First-principles data

PBEsol+DMFT run on hexagonal CoPd in P6̄m2 finished: max. long-lived d moment (PM state) = 1.764 Bohr magnetons, maximum equal-time d-shell moment = 1.971 Bohr magnetons